| formula | space group | case | method | nearest-neighbor distance averaged over all atoms [Å] | d_min(Cd–first shell) [Å] | maximum first-shell bond length around cadmium [Å] |
|---|---|---|---|---|---|---|
| CdZnO2 | R3m | +1% biaxial strain in the (11-20) plane, other dimensions held | DFT-PBE | 2.061 | 2.205 | 2.245 |